trigonal ordered WSSe₀.₅Te₀.₅ (P3m1, No. 156)
functional: hybrid DFT (HSE06)
calculated maximum gap around the Fermi energy: 0.285 eV
calculated gap between the highest occupied and lowest unoccupied levels: 0.285 eV

LaCuS2 (P21/c)
functional: r²SCAN50
calculated maximum gap around the Fermi energy: 4.961 eV
calculated gap between the highest occupied and lowest unoccupied levels: 4.961 eV

orthorhombic aluminum tetraoxycarbide (Cmc2₁, No. 36), Pb atom occupying an Al lattice site (site 3 of 3), Pb doping level: 6.25%
functional: hybrid DFT (HSE06)
calculated maximum gap around the Fermi energy: 1.763 eV
calculated gap between the highest occupied and lowest unoccupied levels: 1.557 eV
net spin magnetization integrated over the cell: 1 μB
maximum site-projected spin moment: 0.320 μB

orthorhombic red lead (Pbam, No. 55)
functional: vdW-DF3-opt1
calculated maximum gap around the Fermi energy: 0.874 eV
calculated gap between the highest occupied and lowest unoccupied levels: 0.874 eV
expt.: Pb3O4 (red lead, P42/mbc): band gap = 2.25 eV